{"formula": "ZrTi₂WN₂", "sg": "Amm2", "case": "(010) surface plane, d_slab = 10.4 Å", "xc": "DFT-PBEsol", "surface energy [J/m2]": 2.18}
{"formula": "Li₄BaBi₂", "sg": "R-3m", "case": "(11-20) surface plane, d_slab = 12.1 Å", "xc": "r2SCAN+D3(BJ)", "ionization potential [eV]": 3.85}
{"formula": "Sc₄Pt₂PdAg", "sg": "R-3m", "case": "neutral Ag vacancy (V_{Ag}), supercell of 32 atoms", "xc": "DFT (r2SCAN)", "density of states within about 0.4 eV of the Fermi level [states/eV per atom]": 0.650}
{"formula": "LaRu₂B₂", "sg": "Fddd", "xc": "DFT-PBEsol", "lowest optical phonon at the zone centre (negative if imaginary) [cm⁻¹]": 78.43}
{"formula": "Cs2SeF2Cl4", "sg": "I4/mmm", "case": "neutral Cl interstitial, 36-atom cell", "xc": "TM", "net spin moment of the cell [μB]": 1, "largest spin moment on one atom [μB]": 0.426}
{"formula": "ordered Ba₀.₅Ca₁.₅SrFeO₆", "sg": "P-4", "xc": "DFT-PBEsol", "formation energy [eV/atom]": -2.11}
{"formula": "magnesium orthovanadate", "sg": "R-3m", "case": "(0001) surface plane, d_slab = 4.6 Å", "xc": "TASK", "electron affinity [eV]": 2.29}
{"formula": "Ca₅PdAg₄", "sg": "P4/mmm", "case": "(101) surface plane, d_slab = 7.1 Å", "xc": "r2SCAN+D3(BJ)", "density of states within about 0.2 eV of the Fermi level [states/eV per atom]": 0.444}
{"formula": "ordered TaPtAl₀.₂₅In₀.₇₅", "sg": "P-43m", "xc": "DFT (r2SCAN)", "volume [Å³/atom]": 19.6}
{"formula": "sodium peroxide", "sg": "P6₃/mmc", "case": "(11-20) surface plane, d_slab = 9.2 Å", "xc": "hybrid DFT (HSE06)", "electron affinity [eV]": 1.04}
{"formula": "Cd2SPo", "sg": "I-42d", "xc": "hybrid DFT (HSE06)", "volume [Å³/atom]": 31.3}
{"formula": "Ti₂InS", "sg": "R3m", "xc": "r2SCAN+D3(BJ)-ATM", "density of states within about 0.4 eV of the Fermi level [states/eV per atom]": 0.711}
{"formula": "MgHf₂C", "sg": "R3m", "case": "(11-20) surface plane, d_slab = 4.9 Å", "xc": "DFT-PBEsol", "surface energy [J/m2]": 2.15}
{"formula": "CaLaPdAu", "case": "slab model of the (110) surface, approximately 10 Å thick, with Ag on the outermost Au sites", "xc": "DFT (r2SCAN)", "work function [eV]": 2.70}
{"formula": "ordered Ge₀.₇₅Si₀.₂₅", "sg": "Pmmn", "xc": "DFT (r2SCAN)", "theoretical widest gap near the Fermi level [eV]": 0.578, "theoretical gap between filled and empty levels [eV]": 0.578}
{"formula": "YScPd₂", "sg": "P4/mmm", "case": "(110) surface plane, d_slab = 9.5 Å", "xc": "r2SCAN+rVV10", "theoretical band gap [eV]": 0.00}
{"formula": "K₂CdN₁₂", "sg": "C2/m", "case": "neutral N vacancy (V_{N}) (site 5 of 6), supercell of 45 atoms", "xc": "DFT (r2SCAN)", "net spin moment of the cell [μB]": 1, "largest spin moment on one atom [μB]": 0.166}
{"formula": "La₄RuIr", "sg": "Cmmm", "case": "(100) surface plane, d_slab = 9.4 Å", "xc": "DFT-PBEsol", "density of states within about 0.2 eV of the Fermi level [states/eV per atom]": 0.866}
{"formula": "MgRh₂Zn₂", "sg": "P4/mbm", "case": "(100) surface plane, d_slab = 6.9 Å", "xc": "PET-OMat-S (machine-learned potential)", "surface energy [J/m2]": 1.42}
{"formula": "Cs2NbSeCl5", "sg": "I4mm", "case": "Br substituting for Se, 1 in 4", "xc": "DFT (r2SCAN)", "lattice constant a [Å]": 7.415, "lattice constant c [Å]": 10.53, "mean distance from the doped site to its nearest neighbour [Å]": 2.622, "change in volume per atom [%]": 0.160}
{"formula": "Li2HgBr4", "sg": "P-42m", "case": "In substituting for Hg, 1 in 4", "xc": "DD-r2SCANH", "theoretical widest gap near the Fermi level [eV]": 2.522, "theoretical gap between filled and empty levels [eV]": 1.742, "net spin moment of the cell [μB]": 1, "largest spin moment on one atom [μB]": 0.339}
{"formula": "Ta₂MoSi₂C₅", "sg": "P3m1", "case": "neutral Si vacancy (V_{Si}) (site 2 of 2), supercell of 40 atoms", "xc": "DFT-PBEsol", "density of states within about 0.4 eV of the Fermi level [states/eV per atom]": 0.433}
{"formula": "Mg₂Al₂Se₃Te₂", "sg": "P-3m1", "case": "two-dimensional crystal, 1 ML", "xc": "GAM", "theoretical smallest direct gap [eV]": 2.326}
{"formula": "CoVO₄", "sg": "C2/m", "xc": "PBEsol+U", "theoretical band gap [eV]": 1.71}